At the r2SCAN+SOC level, the (010) surface of hafnium niobium molybdenum carbide (HfNb2MoC4) (space group C2/m) (film thickness 6.3 Å) shows an electron work function of 3.9 eV.